formula & system & theory & net restoring force F acting on the recoiling Si(OH) at 10.3 fs [eV/Å] & net restoring force F acting on the recoiling Si(OH) at 19.3 fs [eV/Å] & net restoring force F acting on the recoiling Si(OH) at 32.8 fs [eV/Å] & net restoring force F acting on the recoiling Si(OH) at 47.8 fs [eV/Å] & net restoring force F acting on the recoiling Si(OH) at 64.3 fs [eV/Å] & net restoring force F acting on the recoiling Si(OH) at 83.8 fs [eV/Å] \\
\hline
Si$_{0.5}$Ge$_{0.5}$(100):OH,H with OH at the Si and H at the Ge of each dimer, alternating sides of the row & recoil ejection of Si(OH) from the surface, recoil: 7.605 eV to whole Si(OH), direction: outward normal, Si-Ge bonds to surface: 3, depth of group's Si below highest atom: 2.10 Å, cell: 1.22 nm², temperature: 0 K, one trajectory & r2SCAN molecular dynamics & 3.53 & 4.23 & 2.05 & 0.86 & 1.01 & 0.77 \\